Computed values

| compound | case | theory | remark | reaction energy for filling the oxygen vacancy with ½N2 (charge state 0 → -1, Fermi level at the CBM, negative if favorable) [eV] | reaction energy for filling the oxygen vacancy with ½N2 (charge state +2 → -1, Fermi level at the CBM, negative if favorable) [eV] |
|---|---|---|---|---|---|
| substitutional N at the O site in amorphous InGaZnO4 quenched at 3 K/ps | O site, first coordination shell in the undefected structure: 3 Ga at 1.89, 1.89, 1.92 Å | r2SCAN | a learned potential made the glass; not checked against measurements, and a related check on crystals missed; one site in one model | -0.14 | 1.78 |